Calculated properties

crystal	space group	case	functional	workfunction [eV]
Zr3N2(11-20) surface	R3m	t_film = 4.8 Å	HISS	3.18